Computed values

HSE06 on r2SCAN geometries predicts that a Zn atom (neighbours O at 1.94, 1.95, 2.05 and 2.27 Å; H at 1.67 Å; nearest metal In at 2.99 Å; 1.67 Å from the defect) at an O vacancy holding two H (charge +1; as two H on metals; the missing O was bonded to 1 In, 1 Ga and 2 Zn; nearest metals In at 1.8 Å, Zn at 2.2 Å, Zn at 2.2 Å, Ga at 2.3 Å and Zn at 3.5 Å) in amorphous oxide with a metal composition of In:Ga:Zn = 2:1:1 (remark: a learned potential made the glass; the structure isn't a minimum in HSE06; this form is never the stable one in HSE06) has a s-orbital spin population in the atom's PAW sphere of -0.013 electrons, a p component of the local spin magnetization in the PAW sphere of 0.015 electrons and a d-projected spin population within the atomic PAW sphere of 0.065 electrons.